Simulation summary

Formula, Symmetry, System, Functional, Remark, Result
Hf1 Pt1 S2 Se2, "Pm, No. 6", +6.75% shear strain between [010] and [100], GGA-PBE, doubtful, electron effective mass 0.52 electron masses
ScFeO3, R3m, -, revTPSS, doubtful: it includes the strain energy of another functional's geometry, formation energy -2.0 eV per atom
Re1 S4 W1, "P-6m2, No. 187", -, rev-vdW-DF2, -, volume 18 Å³ per atom
MgCdZn2O4, P3m1, -, r²SCAN, -, hole mass (harmonic mean over directions) 0.707 m_e
Ba2 Cu1 Se6 W1, "I4/m, No. 87", -, PET-OMat-S (machine-learned potential), -, formation energy -0.8 eV per atom
LaBiGa2O6, R3, -, BLYP, -, elastic constant C13 43.56 GPa; elastic constant C33 146.2 GPa; elastic constant C44 46.57 GPa; Poisson's ratio (Hill average) 0.276; longitudinal speed of sound in a polycrystal 4.861 km/s; transverse speed of sound in a polycrystal 2.705 km/s
N5 Sc4 Y1, "C2/m, No. 12", +1% biaxial strain in the (001) plane, r²SCAN, -, "energy relative to the unstrained cell 2.905 meV/atom; mean in-plane stress, positive in tension 4.189 GPa"
PtMg2, Fm-3m, -, GGA-PBE, -, density 6.543 g/cm³; mean distance to the nearest neighbour 2.718 Å; lattice constant a 6.278 Å; mean distance from the Mg site to its 4 nearest neighbours 2.718 Å
Hf1 O6 Pb2 Ti1, "Pmm2, No. 25", +0.8% biaxial strain in the (001) plane, GGA-PBEsol, -, lattice constant a 4.051 Å; lattice constant b 8.000 Å; lattice constant c 4.157 Å; density 9.082 g/cm³; mean distance to the nearest neighbour 2.044 Å; shortest distance from Hf to its first shell of neighbours 1.984 Å
Ge1 O6 Si2, "C222, No. 21", -1% biaxial strain in the (100) plane, rigid-ion Morse (force field), -, "energy relative to the unstrained cell 1.772 meV/atom; mean in-plane stress, positive in tension -1.901 GPa"
O4 Sc1 Ta1, "P-4m2, No. 115", -, PW91, -, hole mass (harmonic mean over directions) 1.311 m_e
Al1 N2 Sc1, "P-6m2, No. 187", -, GW (G0W0@PBE), -, calculated band gap 3.0 eV